With harmonic transition-state theory on RPBE//rev-vdW-DF2, we obtain for the reaction RuO(dmpd)* → RuO* + dmpd* on Ru(0001) (dmpd: 2,4-dimethylpentadienyl) (remark: the barrier may be far too high, as the path may not begin at the reactant's lowest pose; an earlier saddle may be higher) a log10(k1/s⁻¹), forward step, T = 200 °C of 0.7, a log10(k1/s⁻¹), forward step, T = 300 °C of 2.8, a log10(k1/s⁻¹), forward step, T = 400 °C of 4.3 and a log10 of the reverse reaction rate per site in s⁻¹ at unit coverages and 300 °C of -0.6.

Calculations on a free-standing 1.46 nm diameter [100] nanowire of RhAl (space group Pm-3m) (38 atoms per repeat, as Al19Rh19) with DFT-r2SCAN (remark: this method missed its lab check on elements' work functions) yield a workfunction ϕ of 4.16 eV.

Calculations on a 2-atom rhodium nucleus on the clean AlN(10-10) surface (most stable structure located, not reacted with the substrate) with rev-vdW-DF2 (remark: the same calculation in r2SCAN+rVV10 missed its lab check) yield an Eb/n relative to isolated adatoms (positive = attractive) of 0.60 eV, an energy required to detach a single atom from the cluster onto the bare surface as an isolated adatom of 1.20 eV, an E_f/atom, referenced to the bulk metal of 1.84 eV and a binding energy per atom relative to free atoms (positive = bound) of 4.27 eV.

With DFT-r2SCAN, we obtain for Mg at the Cu(111)/TiN(111) coincidence interface with N-terminated TiN (area per solute 0.66 nm², supercell with 4:3 surface cells, rotation angle 30°, in-plane strains in TiN of -2.4% and -2.4%) (remark: not checked against measurements; an idealized interface, with no sites tried inside the TiN; the two sides sheared, so it depends on the coverage) an impurity segregation energy from substitutional solution in bulk copper, energetically most favourable site (negative if bound) of -1.10 eV.

Calculations on O2(ads) → 2 O(ads) on mixed-terminated (Al/Co) CoAl(110) with rev-vdW-DF2 (remark: this method missed its lab check; it probably has a faster way to split) yield a forward activation barrier from the adsorbed reactant of 0.03 eV and an apparent activation energy relative to the gas-phase reactant of -2.20 eV.

Calculations on a nitrogen atom occupying an oxygen lattice site in monoclinic HfO2 (space group P2_1/c, monoclinic) (3-fold Hf-coordinated O site, mean distance 2.08 Å, total magnetic moment 1 μB for q = +2 and 0 μB for q = +1, metastable configuration for q = +1) with HISS (remark: it has rearranged away from the named sites; one charge is never the lowest (negative U); the host also self-traps holes; such values missed their lab check) yield a FWHM at 0 K of the luminescence from hole capture by a centre of charge +1 of 0.59 eV.

Calculations on the decomposition of surface-bound CH3NH2 to surface-bound CH3 and NH2 on aluminum-terminated Al3Ti(110) with RPBE//rev-vdW-DF2 yield a forward activation barrier from the adsorbed reactant of 1.88 eV and an apparent activation energy relative to the gas-phase reactant of 1.30 eV.

Calculations on an unsupported (101) nanosheet comprising 8 cationic layers of orthorhombic Pca21-ZrO2 (spontaneous polarization along c, positive termination gains 2 F⁻ and negative termination has 2 O swapped for F, both per 37 Å²) with r2SCAN on r2SCAN+rVV10 geometries (remark: not checked against measurements) yield a bulk energy of the parent phase with respect to monoclinic P21/c bulk of 50.0 meV per cation and a vacuum level of the positively polarized surface relative to the negatively polarized surface of 1.78 eV.

With HSE06-D3//r2SCAN+rVV10, we obtain for H2/Si0.5Ge0.5(100) with OH bonded to the dimer Si and H bonded to the dimer Ge, alternating from side to side along the row (coverage 0.82 × 10¹⁴ cm⁻², molecular state) (remark: not checked against measurements; one random arrangement of the alloy) an E_ads (negative for stable adsorption) of -0.10 eV.

Calculations on the B step (close-packed, with a triangular microfacet) on the (111) surface of CoSi2 (fluorite structure, unreconstructed, terrace ending in a whole Si-Co-Si layer, one layer high, from the vicinal (110) surface with terraces 4.3 Å wide, lowest-energy edge termination in PBEsol at midway chemical potentials, whose least coordinated atom is Co with 6 neighbours, stoichiometric) with LDA on rescaled PBEsol geometries (remark: such dipoles came out smaller than the few measured ones) yield a step dipole moment per repeat unit (positive when it reduces the work function) of 0.066 D.

With LC-ωPBE-D3(BJ)/SMD//B3LYP-D4, we obtain for the aqueous oxidation of the Si-Sb bond of SiH2(OH)-SbH2 (a cluster model of antimony-doped silicon) by H2O2 (3 further explicit waters, etchant at 1 mol/L, multistep oxidation) (remark: this method missed its lab check; the change with temperature is unreliable) a log10 of the pseudo-first-order Eyring rate constant per bond in s⁻¹ at 80 °C and 1 mol/L etchant of -4.6.

Calculations on the reaction NH2* + Hhfac → hfac* + NH3 (Hhfac = hexafluoroacetylacetone (enol)) on amorphous Si3N4 surface with 4.3 NH2 nm⁻² and 4.3 NH nm⁻² (10 Pa gas pressure, 1.16 nm² cell) with transition-state theory on ωB97M-V//r2SCAN+rVV10 (remark: r2SCAN+rVV10 missed its lab check on sticking probabilities; a lower path may exist; its edge-sharing tetrahedra may be unusually reactive; one patch of a glass that a learned potential made; the slab has a lower form) yield an Arrhenius parameter Ea for the rate constant from the adsorbed state at 250 °C of 0.77 eV, a log10 k_fwd (k_fwd in s⁻¹, adsorbed reactant) at 250 °C of 5.4, a common logarithm of the rate coefficient for the reverse process (per second) at 250 °C of 4.3 and a log10 of the reactive sticking probability at 250 °C of -5.3.

With scalar-relativistic LDA, we obtain for a pair of neutral Sr and Re atoms in vacuum (lowest potential curve found, separated-atom asymptote set to zero) (remark: not checked against measurements; lacks spin-orbit coupling, which matters here) an interaction potential at an internuclear distance of 1.1 Å of 139.6 eV, an interaction potential at an internuclear distance of 1.2 Å of 87.97 eV, an interaction potential at an internuclear distance of 1.3 Å of 55.61 eV, an interaction potential at an internuclear distance of 1.4 Å of 34.64 eV, an interaction potential at an internuclear distance of 1.5 Å of 21.02 eV and an interaction potential at an internuclear distance of 1.6 Å of 12.38 eV.

With a collision-limit estimate on r2SCAN-D4//PBE0-D3(BJ), we obtain for the gas-phase reaction MgCp(OiPr) → MgCp + OiPr (remark: not checked against measurements) a log₁₀ of the upper-bound high-pressure-limit rate coefficient in s⁻¹ at 200 °C of -23.9, a log₁₀ of the upper-bound high-pressure-limit rate coefficient in s⁻¹ at 300 °C of -16.6 and a log₁₀ of the upper-bound high-pressure-limit rate coefficient in s⁻¹ at 400 °C of -11.4.

Calculations on V_OH defect (one H inside an O vacancy) in amorphous InGaZnO4 (4-site average, local environment 3 In + 1 Ga) with DFT-HSE06 (remark: a learned potential made the glass; not checked against measurements; leaves out levels buried in the valence band; some of its traps are shallow in r2SCAN, and may ionise in a larger cell) yield a filled Kohn-Sham defect level relative to the conduction band minimum, charge -1 of -0.99 eV.

With rev-vdW-DF2, we obtain for the reaction Zr(CH3NCH2)(N(CH3)2)2(Cp)* → Zr(N(CH3)2)2(Cp)* + CH3NCH2* on Si-terminated ZrSi2(021) (axes c < a < b) (remark: this method puts whole depositions too far uphill) a reaction energy with each species adsorbed separately of -0.64 eV.

With DD-r2SCAN, we obtain for Ni on Si's site in diamond cubic Si (space group Fd-3m) (net spin 1 μB at charge +1 and 0 μB at charge 0) (remark: the spin is unsure; a lower electronic state was found; such values missed their lab check) a PL band width W(0 K) for electron capture by the +1 state of 0.10 eV.

Calculations on a 4-layer stack of BN in Ab Ba Ab Ba stacking (stacking written from the bottom layer up, anion sites capitalized) with rev-vdW-DF2 (remark: not checked against measurements) yield a computed band gap Eg of 4.2 eV.

Calculations on a C dangling bond (backed by three Si) near the interface of SiO2 on the polar faces of 4H-SiC (0.8 Å into the 4H-SiC from interface 2, the C face, (000-1), of 4H-SiC against SiO2, total charge 0, reaction: C-H + HF → C-F + H2) with RPBE (remark: one path at one site in one model; not checked against measurements) yield a forward activation energy of 5.32 eV, an Ea,rev of 3.10 eV and an energy difference between final and initial states, E_f − Ei of 2.22 eV.

With CCSD(T)//ωB97X-D3(BJ), we obtain for e + In(OSiH3) → In+ + SiH3O- + e (ion-pair production, gas phase) (remark: not checked against measurements) a reaction threshold energy from thermochemistry at 0 K of 7.00 eV.

With ωB97M-V without VV10//ωB97X-D3(BJ), we obtain for gaseous GeCl2(NMe3) (name: dichloro(trimethylamine)germanium) (remark: not checked against measurements) a mean static electronic polarizability ⟨α⟩ of 16.3 Å^3.

With DFT-r2SCAN, we obtain for IrAl(110)/WC-type TaN(0001) CSL heterointerface (Ta-terminated TaN) with interstitial C (area per solute 1.14 nm², supercell with 9:16 surface cells, rotation angle 5.9°, in-plane strains in TaN of -0.4% and -4.2%) (remark: not checked against measurements; an idealized interface, with no sites tried inside the TaN; the host has moments that may be an artifact; the conductor would break within itself first) a free surface segregation energy, bulk IrAl interstitial site → IrAl fracture surface (negative when surface-bound) of -3.71 eV.

With scalar-relativistic r2SCAN, we obtain for a pair of neutral Be and Rb atoms in vacuum (projectile: Be, target: Rb at rest, energy: lab frame, scattering: classical, potential: repulsive part, state: lowest found) (remark: not checked against measurements) a cross-section for nuclear stopping at an energy of 111 eV of 46.5 eV Å², a cross-section for nuclear stopping at an energy of 332 eV of 68.9 eV Å², a cross-section for nuclear stopping at an energy of 1105 eV of 96.6 eV Å² and a cross-section for nuclear stopping at an energy of 3316 eV of 110 eV Å².

With r2SCAN+rVV10, we obtain for an unsupported (100) nanosheet of 8 cation layers taken from cubic rock-salt MgO (Fm-3m) (2×2 in-plane cell, uptake of 4 H2O per face per 35 Å²) (remark: not checked against measurements) a mean cation Bader charge QB in cation layer 1 from the surface, averaged over the upper and lower faces of 1.68 e, a mean cation Bader charge QB in cation layer 2 from the surface, averaged over the upper and lower faces of 1.67 e, a mean cation Bader charge QB in cation layer 3 from the surface, averaged over the upper and lower faces of 1.67 e and a mean cation Bader charge QB in cation layer 4 from the surface, averaged over the upper and lower faces of 1.67 e.

With DFT-r2SCAN, we obtain for an O atom (bonded to 4 In at 2.07 to 2.33 Å) in amorphous In-Ga-Zn oxide (In:Ga:Zn = 2:1:1) (defect-free, quenched sample 6) (remark: such values missed their lab check; a learned potential made the glass; the sign means little, as η is near 1) a ¹⁷O QCC (C_Q) of -2.55 MHz and an asymmetry parameter η of the electric field gradient tensor of 0.97.

Calculations on an isolated pair of neutral Br and Zr atoms (lowest electronic state found, head-on collision, by centre-of-mass energy) with scalar-relativistic r2SCAN (remark: not checked against measurements; r2SCAN's free Zr atom has a configuration that isn't the lowest in CCSD(T)) yield an internuclear separation at closest approach for E = 1 eV of 1.867 Å, an internuclear separation at closest approach for E = 3 eV of 1.801 Å, an internuclear separation at closest approach for E = 10 eV of 1.649 Å, an internuclear separation at closest approach for E = 30 eV of 1.434 Å and an internuclear separation at closest approach for E = 100 eV of 1.147 Å.

With LC-ωPBE, we obtain for an N dangling bond (backed by three Ga) near the interface of SiO2 on the polar faces of Al0.25Ga0.75N (0.9 Å into the Al0.25Ga0.75N from interface 2, the N face, (000-1), of Al0.25Ga0.75N against SiO2, total charge 0, reaction: N• + H2 → N-H + H) (remark: one path at one site in one model; not checked against measurements) an energy difference between final and initial states, E_f − Ei of -0.52 eV.

Calculations on CH3C(O)CHC(O)CHO adsorbed on the Cu (111) facet with RPBE//rev-vdW-DF2 (remark: the same calculation in rev-vdW-DF2 missed its lab check) yield a reaction energy to form it from the gases CH4, H2O and H2 of 9.46 eV.

With PBEsol ΔSCF on r2SCAN geometries, we obtain for an oxygen–vacancy defect pair (O_P–V_In) in ZB InP (charge -2, atom: P with 3 In at 2.52 to 2.53 Å, 2.2 Å from the defect) (remark: such values missed their lab check, which had only other elements; one k-point can split like atoms by about 0.3 eV) a P 2p core-level shift (CLS) referenced to the ideal bulk crystal of -0.95 eV.

Calculations on the gas-phase ion-pair formation e⁻ + Zr(NMe2)2 → Zr(NMe2)⁺ (rearranged) + NMe2⁻ + e⁻ with PBE0-D3(BJ)//ωB97X-D3(BJ) (remark: not checked against measurements; a ground state's spin is unsure) yield a reaction threshold energy from thermochemistry at 0 K of 8.96 eV.

Calculations on gaseous MoCl(CO)5 (name: pentacarbonylchloromolybdenum) with binary-encounter-Bethe (BEB) theory on Hartree-Fock orbitals with an ωB97M-V threshold (remark: not checked against measurements; Hartree-Fock's electronic state may differ from DFT's) yield an electron-impact total ionization cross section (TICS) at 70 eV of 19.8 Å², an electron-impact total ionization cross section (TICS) at 100 eV of 20.0 Å², an electron-impact total ionization cross section (TICS) at 200 eV of 16.8 Å², an electron-impact total ionization cross section (TICS) at 500 eV of 10.4 Å² and an electron-impact total ionization cross section (TICS) at 1000 eV of 6.42 Å².

Calculations on the gas-phase dissociative ionization e⁻ + In(CH2SiMe3)Cl2 → In(CH2SiMe3)Cl⁺ + Cl + 2 e⁻ with PBE0-D3(BJ)//ωB97X-D3(BJ) (remark: not checked against measurements) yield a reaction threshold energy from thermochemistry at 0 K of 10.46 eV.